Simulation summary

* Ni3Nb2Si (No. 166), neutral Ni_Nb, cell size N_atoms = 24: MS-B86bl near-Fermi-level density of states (DOS, window half-width ≈ 0.4 eV) 0.971 states/eV per atom
* Ni4Pd3Co (No. 12), Zn_Co, on 1 of 4 sublattice sites: HSE03 (remark: doubtful: the cells may be in different spin or electronic states, so their differences needn't come from the stated change) near-Fermi-level density of states (DOS, window half-width ≈ 0.4 eV) 0.333 states/eV per atom, DOS spin polarization near E_F -30.52 %, net spin magnetisation per cell 23.85 μ_B
* ordered In0.875Al0.125As0.625Sb0.375 (No. 6), Ge_Sb (site 1 of 3), on 1 of 6 sublattice sites: r2SCAN lattice constant a 7.620 Å, lattice parameter b 4.343 Å, cell length c 14.57 Å, average distance from the dopant site to its 4 nearest neighbors 2.573 Å, atomic volume change ΔΩ/Ω_0 -1.504 %
* TiPd4 (I4/m): r2SCAN formation energy from the elements -0.49 eV/atom
* ordered Mg2Si0.5Ge0.5O4 (No. 156): PBEsol0 atomic volume 10.5 Å³ per atom
* AuLaS2 (No. 51), neutral S_i, relative to the pure elements, supercell of 32 atoms: r2SCAN+D4 (remark: doubtful: it includes the strain energy of another functional's geometry) E_form 0.41 eV
* Ti3Cu2O8 (No. 12), Zr_Ti (site 1 of 2), on 1 of 6 sublattice sites: WC (remark: not the ground state) net spin magnetisation per cell 0.003 μ_B, maximum local spin moment 0.001 μ_B
* Ga7N4P3 (R3m): PET-OMAD-S (machine-learned potential) bulk modulus B 116 GPa
* Ag5Pt2Ni2 (No. 71): HSE06 near-Fermi-level density of states (DOS, window half-width ≈ 0.4 eV) 0.289 states/eV per atom, DOS spin polarization near E_F -18.84 %, maximum local spin moment 1.270 μ_B
* RuSbAs (P21/c), (100) surface, 10.8 Å film: LDA workfunction 4.58 eV
* ordered Hf0.5Zr1.5N(010) surface (No. 38), 11.4 Å thick film: r2SCAN theoretical band gap E_g 0.00 eV
* In4Ag(110) surface (No. 139), 4.6 Å thick film: SCAN+rVV10 workfunction 4.13 eV